r2SCAN on r2SCAN+rVV10 geometries run on hydroxyl-terminated wurtzite ZnO(0001) with bridging OH at a surface density of 5.6 nm⁻², surface Zn atom (bonded to H and 3 O; 1.2 Å below the adsorbate-free surface's top heavy atom) beside reacted trisilylamine (split into H8NSi3 (on O and Zn) and H (on Zn)), adsorbed at a surface density of 0.92 × 10¹⁴ per cm² (remark: the slab has an unscreened polarization field; other products may be lower) finished: Bader charge of Zn (ground state) = 1.10 e, Bader charge of Zn (with the core hole, counting its charge) = 1.69 e
r²SCAN run on amorphous gallium zinc oxide with an atomic Ga:Zn ratio of 1:2, O atom (bonded to 1 Ga and 3 Zn; 3.46 Å from the defect) (the higher in coupling of 2 such) at an O vacancy holding two H (charge +2; as one H on metal and a hydroxyl; the missing O was bonded to 2 Ga and 1 Zn; nearest metals Ga at 1.9 Å, Ga at 1.9 Å, Ga at 2.9 Å, Zn at 3.0 Å and Zn at 3.3 Å) (remark: such values missed their lab check; a learned potential made the glass) finished: quadrupole coupling C_Q of ¹⁷O = -2.12 MHz, field-gradient asymmetry η = 0.47
r2SCAN ΔSCF run on alpha-alumina (R-3c), C_Al–Y_Al complex, charge -1, atom: C with 3 O at 1.47 to 1.52 Å and 1 Al at 2.07 Å, part of the defect (remark: such values missed their lab check; less sure, as charge may have moved towards the hole) finished: core-level C 1s binding-energy shift (relative to C on Al's site at charge +1) = -4.64 eV, final-state (screening) part of the C 1s shift (relative to C on Al's site at charge +1) = 0.01 eV
HSE06 on r2SCAN geometries run on amorphous gallium zinc oxide with an atomic Ga:Zn ratio of 1:1, Ga atom (bonded to 4 O; 3.51 Å from the defect) at an O vacancy holding two H (charge +2; as one H on metal and a hydroxyl; the missing O was bonded to 2 Ga and 1 Zn; nearest metals Ga at 1.9 Å, Ga at 1.9 Å, Ga at 3.5 Å, Zn at 3.8 Å and Ga at 3.8 Å) (remark: such values missed their lab check; a learned potential made the glass; includes a lasting rearrangement of the glass) finished: quadrupole coupling C_Q of ⁷¹Ga = -18.5 MHz
PBE0-D3(BJ) on r2SCAN+rVV10 geometries run on glassy Y2Si2O7, reaction Y-O + NH3 → Y-NH2 + H-O of one molecule with one Y-O bond, at one typical 2.3 Å bond of the attacked YO7 unit, leaving-group O attached to 1 Si and 3 Y, its other bonds at 98°, 105° and 129° to this one (remark: barely checked against measurements; a learned potential made the glass; other bonds change too; probably about 0.2 eV too low, to judge by coupled cluster on molecules; the search is unsure in glasses with a metal; the attacked bond doesn't fully break) finished: transition-state energy (relative to the free gas and the empty glass) = 2.35 eV, activation barrier (from the molecule's lowest state beside the bond) = 2.48 eV
optB88-vdW//rev-vdW-DF2 run on reaction Hf(N(CH3)2)3(Cp)* → Hf(CH3NCH2)(N(CH3)2)2(Cp)* + H* on Si-terminated HfSi(210) (axes b < c < a) (remark: the same calculation in rev-vdW-DF2 missed its lab check; DFT didn't follow the whole path) finished: activation barrier from the adsorbed reactant = 0.90 eV, energy of the transition state relative to the gas-phase reactant = -0.86 eV
HSE06 ΔSCF on r2SCAN geometries run on amorphous indium gallium zinc oxide with an atomic ratio of In:Ga:Zn = 2:1:2, hydroxyl's O at an O vacancy holding two H (charge +2) (remark: a learned potential made the glass; some sites aren't minima in HSE06; some sites include a lasting rearrangement of the glass) finished: scatter (1σ) of the core-level O 1s binding-energy shift (over 7 sites) = 0.31 eV
RPBE + transition-state theory with r2SCAN vibrations run on silicon adatom on the silicon-terminated (130) face of C49-phase ZrSi2, unreconstructed surface, lowest-energy termination (remark: the same calculation in r2SCAN missed its lab check on pure metals' adatoms; a lower path may exist; this ideal face wouldn't be stable in equilibrium) finished: log10 of the defect's own diffusion coefficient in cm²/s at 300 °C (across [001]) = -10.5